First-principles data

Crystal & Symmetry & Case & Functional & Substitution energy E_sub [eV] \\
\hline
TiMo3S2Te6 & P3m1 & As substitutional on Te (site 1 of 6), 1 in every 24 substituted & rVV10 & 0.52 \\